r2SCAN+SOC gives Ru2Ni3PtAl6 intermetallic (space group P4/mmm) a density of states within about 0.4 eV of the Fermi level of 0.363 states/eV per atom.

HSE06+D3(BJ) predicts that the hafnium zirconium tantalum sulfide Hf2ZrTaS8 (space group P2/m) has a density of states within about 0.4 eV of the Fermi level of 0.201 states/eV per atom.

HSE gives a neutral Ir-on-Y antisite in YScIrNi (space group F-43m) (32-atom cell) a density of states within about 0.4 eV of the Fermi level of 0.451 states/eV per atom.

r²SCAN predicts that a Cu-for-Ir substitution in RuIrNi2Al4 intermetallic (space group R-3m) (substitution level 1/4) has a density of states within about 0.4 eV of the Fermi level of 0.429 states/eV per atom.

GGA-PBEsol gives Ru4Ag2Cu5Ni (space group Cm) a density of states within about 0.4 eV of the Fermi level of 1.165 states/eV per atom and an energy of mixing from Ru2AgCu3 and Ru2AgNi3 in the Amm2 structure of 1.867 meV/atom.

r²SCAN predicts that a Sc-for-Nb substitution in L12 NbRu3 (substitution level 1/8) has a density of states within about 0.4 eV of the Fermi level of 1.108 states/eV per atom.

Measurements on Fe (Im-3m) find an ordered moment of 2.175 μB (α, for Fe, 300 K, spin moment). GGA-PBEsol predicts that α-iron has a density of states within about 0.4 eV of the Fermi level of 0.929 states/eV per atom, a spin polarisation near the Fermi level of 35.86 % and a largest spin moment on one atom of 2.127 μB.

MVS predicts that a neutral W antisite on the Ni site (site 2 of 2) in WPtNi2 intermetallic (space group I-4m2) (36-atom supercell) has a density of states within about 0.4 eV of the Fermi level of 0.697 states/eV per atom.

MS-B86bl predicts that ordered Ta0.5Nb0.5Pd2 (space group Cmmm) has a density of states within about 0.4 eV of the Fermi level of 0.536 states/eV per atom.

GGA-PBEsol gives a Cd-for-vanadium substitution in zinc vanadium oxide ZnV2O4 (space group I41/amd) (substitution level 1/8) (remark: not the ground state) a density of states within about 0.4 eV of the Fermi level of 0.572 states/eV per atom, a spin polarisation near the Fermi level of 81.28 %, a net spin moment of the cell of 12.98 μB and a largest spin moment on one atom of 1.549 μB.

EV93 predicts that Rh4Zn2SnSi (space group P4/mmm) has a density of states within about 0.4 eV of the Fermi level of 0.323 states/eV per atom.

optB88-vdW gives a Sb-for-Se substitution (site 2 of 3) in S2Se6TaW3 (space group P-6m2) (4.17% Sb substitution) a density of states within about 0.4 eV of the Fermi level of 0.309 states/eV per atom.

rVV10 predicts that a neutral Se antisite on the W site (next to 5 S and 1 Se) in Nb2S7SeW2 (space group P1) (24-atom supercell) has a density of states within about 0.4 eV of the Fermi level of 0.387 states/eV per atom.

GGA-PBEsol predicts that a Mg-for-In substitution in NaCl-type indium(III) phosphide (substitution level 1/16) has a density of states within about 0.4 eV of the Fermi level of 0.506 states/eV per atom.

GFN1-xTB (tight binding) predicts that a neutral S-on-W antisite (site 1 of 2) in NbW2MoS8 (space group Pmm2) (24-atom cell) has a density of states within about 0.4 eV of the Fermi level of 0.454 states/eV per atom.

r²SCAN gives an In-for-Sb substitution in platinum antimonide Pt7Sb (space group Fm-3m) (12.5% In substitution) a density of states within about 0.4 eV of the Fermi level of 1.000 states/eV per atom.

rVV10 gives a Cd-for-Al substitution in UPtAl intermetallic (space group P-62m) (substitution level 1/9) a density of states within about 0.4 eV of the Fermi level of 1.621 states/eV per atom, a spin polarisation near the Fermi level of 60.38 %, a net spin moment of the cell of 18.02 μB and a largest spin moment on one atom of 1.813 μB.

HSE predicts that Ga substituting for Si in FeCoSi (space group Pnma) (25% Ga) has a density of states within about 0.4 eV of the Fermi level of 0.208 states/eV per atom, a spin polarisation near the Fermi level of -5.39 %, a net spin moment of the cell of 17.43 μB and a largest spin moment on one atom of 3.192 μB.

r²SCAN predicts that Pt8CoAuZn6 intermetallic (space group Cmmm) has a density of states within about 0.4 eV of the Fermi level of 0.314 states/eV per atom, a spin polarisation near the Fermi level of -10.17 %, a largest spin moment on one atom of 2.214 μB and an energy of mixing from Pt4AuZn3 and Pt4CoZn3 in the I4/mmm structure of 4.340 meV/atom.

BEEF-vdW gives a neutral Ca-on-Bi antisite in Ca4PtBiO (space group I4mm) (35-atom cell) a density of states within about 0.4 eV of the Fermi level of 0.443 states/eV per atom.

HSE predicts that the hafnium zinc aluminum nitride Hf4ZnAlN2 (space group P-6m2) has a density of states within about 0.4 eV of the Fermi level of 0.244 states/eV per atom.

TM gives the vanadium nickel silicide VNi6Si (space group P4/mmm) (remark: doubtful: the average over energy may be far from the value at the Fermi level itself, and can even change the other way) a density of states within about 0.4 eV of the Fermi level of 0.846 states/eV per atom.

OFR2 gives a neutral Rh-on-Al antisite in WRh2Al (space group P4/mmm) (32-atom cell) a density of states within about 0.4 eV of the Fermi level of 0.511 states/eV per atom.

LDA predicts that AlB2-type tungsten diboride has a density of states within about 0.4 eV of the Fermi level of 0.420 states/eV per atom.

GGA-PBEsol predicts that an In-for-Ag substitution in Ba3Au3Ag2 intermetallic (space group P21/m) (substitution level 1/8) has a density of states within about 0.4 eV of the Fermi level of 0.501 states/eV per atom.

MS-B86bl gives Mg6YTi intermetallic (space group P4/mmm) a density of states within about 0.4 eV of the Fermi level of 0.643 states/eV per atom, a spin polarisation near the Fermi level of 0.49 % and a largest spin moment on one atom of 1.421 μB.

r²SCAN predicts that an Al-for-B substitution in perovskite-type BLaRh3 (25% Al substitution) has a density of states within about 0.4 eV of the Fermi level of 0.633 states/eV per atom.

mBEEF gives a neutral Zr antisite on the Hf site in hafnium zirconium nitride Hf3ZrN (space group Pm-3m) (35-atom supercell) a density of states within about 0.4 eV of the Fermi level of 0.816 states/eV per atom.

r2SCAN+D3(BJ) predicts that a neutral O interstitial defect in Al5InN5P (space group P3m1) (48-atom supercell) has a density of states within about 0.4 eV of the Fermi level of 0.042 states/eV per atom.

r²SCAN gives YPtAg (space group P21/m) a density of states within about 0.4 eV of the Fermi level of 0.437 states/eV per atom.

r²SCAN gives AlIn2PdPt2Zr3 (space group Amm2) a density of states within about 0.4 eV of the Fermi level of 0.366 states/eV per atom, a shear modulus (Hill average) of 67.73 GPa, a Young's modulus (Hill average) of 176.0 GPa, a Poisson's ratio (Hill average) of 0.299, a longitudinal speed of sound in a polycrystal of 4.860 km/s and a transverse speed of sound in a polycrystal of 2.600 km/s.

r²SCAN gives a Mg-for-Bi substitution in PtAgBi2 intermetallic (space group P-3m1) (substitution level 1/18) a density of states within about 0.4 eV of the Fermi level of 0.344 states/eV per atom.